Computed values

formula, case, method, remark, solution energy (taking up wurtzite BeO and giving off monoclinic HfO2) [eV per Be], change in E_vac(dopant side) − E_vac(far side) due to doping [eV]
a free-standing (-111) film of 6 cation layers cut from monoclinic (P21/c) HfO2, "bare, doped with 1 Be for Hf and 1 O vacancy per 44 Å² cell, dopants in the outermost cation layer", PBEsol on r²SCAN+rVV10 geometries, not checked against measurements, 1.095, 0.29